First-principles data

Compound	Symmetry	Case	Method	Remark	Result
zinc indium gallium oxide ZnInGaO4	R3m	substitutional Ti impurity at the In site (Ti_In)	r²SCAN	-	Bader charge on Ti for defect charge state q = +1 2.39 e
SF6 adsorbed on fluorinated monoclinic HfO2(-111), with 18.3 F per nm²	-	coverage 0.76 per nm², intact	r2SCAN+rVV10	the surface is metastable, as it has a lower form	minimum nonbonded F(ads)···Hf(surf) distance 3.07 Å; largest adsorption-induced change in S-F bond length 0.024 Å
α-cristobalite SiO2(101) with a single-silanol density of 4.9 nm⁻²	-	band of the O-H stretch of hydrogen-bonded OH bonded to Si (one mode per cell) at the reacting site after the step O-HfCl3* + N2H4 → O-HfCl2(NHNH2)* + HCl (earlier: HfCl4 binds at O-H and loses Cl as HCl), 1.6 nm² supercell	PBEsol	not checked against measurements; the product may have lower forms	IR intensity per cell from the dynamic dipole normal to the surface 290 km/mol
thermal ALD of ruthenium on Ru(0001) with [RuCl2(CO)3]2 as the precursor, followed by O2 and then CH3OH	-	doses: 10 Pa for 2 s then 100 Pa for 10 s then 100 Pa for 10 s, with 5 s purges	a mean-field microkinetic model on RPBE//rev-vdW-DF2 (worse than guessing on published processes)	this model missed its lab check; the model has no sink for the precursor's carbon, so any that stays limits growth; etching; that may be false, as this functional puts deposition too far uphill; etching may be this functional's error	net number of Ru atoms deposited per unit area per cycle at 400 °C -0.96 atoms/nm²